First-principles data

Within transition-state theory on r²SCAN+rVV10 (no better than guessing on published processes), the initial uptake of tetrakis(ethylmethylamido)hafnium with no inhibitor on bare Cu(111) versus bare amorphous Al2O3 (precursor pressure at the surface 10 Pa) (remark: this method missed its lab check on sticking probabilities; first steps on ideal surfaces, not a film's selectivity; one patch of a glass that a learned potential made; this approach missed its lab check on selectivity; uptake on Cu(111) may be too high; uptake on bare Al2O3 may be too high) is found to have a log10 of the uptake rate on Cu(111) over that on bare Al2O3 (150 °C) of 0.0, a log10 of the uptake rate on Cu(111) over that on bare Al2O3 (250 °C) of 0.0 and a log10 of the uptake rate on Cu(111) over that on bare Al2O3 (350 °C) of 0.0.